- HCl on Si(111) terminated by one H atom per surface Si atom, 0.87 intact molecules per nm²: RPA@PBEsol//r2SCAN+rVV10 (remark: not checked against measurements) adsorption energy, negative when adsorption is favourable -0.07 eV
- V_O in a-In-Ga-Zn-O (In:Ga:Zn = 3:1:2), 168-atom cell, configuration 7: HSE06 + transition-state theory with r2SCAN prefactors (remark: a learned potential made the glass; not checked against measurements) Arrhenius Ea of defect diffusivity D, charge +2, 100–400 °C 1.64 eV, log10 of the frequency factor D0 for diffusion in cm²/s, charge +2, 100–400 °C -1.4
- electron-attachment-induced dissociation of gaseous CoI into I⁻ and a neutral cobalt atom: B2GP-PLYP-D3(BJ)//ωB97X-D3(BJ) (remark: not checked against measurements) Eth (thermochemical, 0 K) -0.08 eV
- GaN(10-10) surface passivated with one fluorine atom on every top-layer gallium and one hydrogen atom on every top-layer nitrogen, etch step *NH + HCl(g) → Cl (on 1 Ga) + *NH-H (HCl splitting its H-Cl bond), 0.99 nm² surface cell: r2SCAN+rVV10 Δμz per cell (surface with adsorbed products − initial surface, z pointing out of the surface) -0.09 e Å
- bare bixbyite In2O3(111), Cl atom (in ClMoO2; bonded to Mo) of reacted MoO2Cl2 (split into ClMoO2 (on In and O) and Cl (on In)), coverage 0.56 per nm²: r2SCAN+rVV10 (remark: other products may be lower) r(Cl-Mo) 2.25 Å, perpendicular height above the outermost heavy atom of the adsorbate-free substrate 3.8 Å
- TiSi2 (Fddd), P trapped at a vacancy of Si, P next to 5 Ti and 9 Si: r2SCAN+rVV10 on rescaled r2SCAN geometries (remark: not checked against measurements; a lower, broken-up form of the interstitial isn't counted) interstitial P–vacancy binding energy without zero-point correction (positive = attractive) 5.31 eV, P–vacancy binding energy (relative to interstitial P, positive for attraction, with r2SCAN ZPE correction) 5.32 eV
- cleavage of H from the cyclic adsorbate cyclo[C(CH(CH3)2)CH2CH2CH(CH3)CHCH]*, leaving cyclo[C(CH(CH3)2)CH2CH2C(CH3)CHCH]* and H*, on Ru(10-15): harmonic transition-state theory on RPBE//rev-vdW-DF2 log10 of the rate constant of the forward reaction in s⁻¹ at 200 °C 11.2, log10 of the rate constant of the forward reaction in s⁻¹ at 300 °C 11.6, log10 of the rate constant of the forward reaction in s⁻¹ at 400 °C 11.9, log10 of the reverse rate coefficient in s⁻¹ per surface site at 300 °C, for unit coverages of the reacting species 7.9
- OH-terminated amorphous SiO2 (4.1 OH nm⁻²), MoCl5 adsorbed on a full inhibitor layer of acetic acid (bound by AcOH + OH* → C2H3O2* + H2O; 3.4 per nm²), surface cell area 1.45 nm², p = 10 Pa: transition-state theory on HSE06-D3(BJ)//r2SCAN+rVV10 (remark: not checked against measurements; one patch of a glass that a learned potential made; the slab has a lower form; with estimated vibrations) log₁₀ of the equilibrium fractional surface coverage of the undissociated molecule at 400 °C, reactions excluded -5.2